DFT results

As grain-boundary diffusion in fcc Rh along the Σ5 (210)[001] symmetric tilt boundary; RPBE (remark: the same calculation in r2SCAN missed its lab check); energy of the substitutional As above the most stable state of As there: 0.00 eV; energy of the pair of substitutional As and a vacancy on Rh sites above the most stable state of As there: 1.04 eV; energy of the As interstitial or interstitialcy above the most stable state of As there: 0.48 eV